According to hybrid DFT (HSE06), the (110) surface of Zr4NS [I41md] (8.4 Å film) has a work function of 3.0 eV. According to DFT-PBEsol, a (001)-oriented slab of MgRuO4 (about 8 Å thick ({101} on the underlying tetragonal axes), with Se for the outermost O) has a work function of 5.7 eV. According to DFT (r2SCAN), a TiNiAl2(11-20) slab [P3m1, #156] (8.4 Å film) has a work function of 3.5 eV. At the DFT-PBEsol level, an atomically thin sheet of Cu2Sb2Se5 shows a work function of 5.4 eV. According to DFT (r2SCAN), a Ba5Ag(110) slab [P4/mmm, #123] (11.7 Å film) has a work function of 2.3 eV. According to DFT-PBEsol, a CaCu2Zn2(100) slab [I4/mmm, #139] (4.1 Å film) has a work function of 3.6 eV. According to DFT (r2SCAN), a Hf2NiC(110) slab [Cmcm, #63] (9.8 Å film) has a work function of 3.3 eV. At the DFT-PBEsol level, a Heusler MnFe2Ge(110) slab (6.0 Å film) (remark: doubtful) shows a work function of 4.7 eV. At the hybrid DFT (HSE06) level, a NbRhPtCu(100) slab [I-4m2, #119] (3.9 Å film) shows a work function of 5.0 eV. At the DFT (r2SCAN) level, a Ba5Sr4Mg(110) slab [P4/mmm, #123] (9.2 Å film) shows a work function of 2.4 eV. At the DFT-PBEsol level, a ZrNiAuAl(10-10) slab [P-3m1, #164] (14.7 Å film) shows a work function of 3.9 eV. At the r2SCAN+SOC level, a La3PdGa3Ge2(10-10) slab [P-62m, #189] (6.3 Å film) shows a work function of 2.7 eV. According to DFT (r2SCAN), a Fe4Zn3(001) slab [I4/mmm, #139] (10.0 Å film) (remark: doubtful) has a work function of 4.2 eV. At the HSE12 level, a (110) film of Zr3Fe2Rh (about 9 Å thick ({110} on the underlying cubic axes), with Ni for the outermost Fe) (remark: doubtful) shows a work function of 3.8 eV. According to BEEF-vdW, the (001) surface of Ti4C2O [C2/m] (13.9 Å film) has a work function of 4.6 eV. According to hybrid DFT (HSE06), a Ru2CoCuAl4(110) slab [P4mm, #99] (8.4 Å film) (remark: doubtful) has a work function of 4.8 eV. At the rMS-RPBEl level, an In8Sn(001) slab [I4/mmm, #139] (10.0 Å film) shows a work function of 3.7 eV. At the hybrid DFT (HSE06) level, a Nb2PdSi2(100) slab [P4/mbm, #127] (9.6 Å film) shows a work function of 3.8 eV. According to DFT (r2SCAN), a Sc4PdCu2Ga(10-10) slab [R-3m, #166] (6.6 Å film) has a work function of 3.4 eV. At the DFT (r2SCAN) level, a (101)-oriented slab of ZrRh5Al4 (about 9 Å thick (on the ordered crystal's own axes), with In for the outermost Al) shows a work function of 3.9 eV. At the DFT (r2SCAN) level, the (11-20) surface of Sc4PdZnGa2 [R-3m] (7.0 Å film) shows a work function of 4.0 eV. According to DFT (r2SCAN), a Ba2PtNi(11-20) slab [R3m, #160] (4.3 Å film) (remark: doubtful) has a work function of 2.5 eV. At the DFT (r2SCAN) level, the (10-10) surface of Y3PBi2 [P-3m1] (14.6 Å film) shows a work function of 3.4 eV. At the hybrid DFT (HSE06) level, a CoNi2Cu(110) slab [P4/mmm, #123] (5.2 Å film) (remark: doubtful: the run may have ended in a false, metastable or unconverged electronic or spin state) shows a work function of 4.4 eV.